DFT results

compound	space group	case	method	remark	result
Ba3In2O5Se	P4/mmm	Bi substituting for Se, 1 in 4	HSE06	-	calculated gap between filled and empty levels 0.000 eV; net spin moment of the cell 1 μB; largest spin moment on one atom 0.585 μB
CsZn4P3 (cesium zinc phosphide)	P4/mmm	point defect Se_P (8-fold site), on 1 of 12 sublattice sites	PBEsol	-	calculated gap between filled and empty levels 0.000 eV
ZrS2I2	C2/m	point defect V_Zr^{0}, periodic cell with 30 atoms	rVV10	-	calculated gap between filled and empty levels 0.000 eV
Pb5CdS3Se3	Pmm2	point defect Cd_i^{0}, periodic cell with 24 atoms	DD-r²SCANH	doubtful	calculated gap between filled and empty levels 0.156 eV
AgCo2GaF8 (silver cobalt gallium fluoride)	Cmmm	point defect H_i^{0}, periodic cell with 24 atoms	LDA	not the ground state	calculated gap between filled and empty levels 0.000 eV
Fr2PtCl6	Fm-3m	S substituting for Cl, 1 in 24	HSE06	-	calculated gap between filled and empty levels 1.863 eV; net spin moment of the cell 1 μB; largest spin moment on one atom 0.527 μB
Li4Ca2MgSi2N6	C2/m	point defect Bi_Si, on 1 of 4 sublattice sites	GW (G₀W₀@HSE06)	-	calculated gap between filled and empty levels 2.041 eV
Ga4B3P7	Cm	point defect V_P^{0} (site 2 of 7), periodic cell with 42 atoms	DD-PBE0	-	calculated gap between filled and empty levels 0.000 eV; net spin moment of the cell 1 μB; largest spin moment on one atom 0.207 μB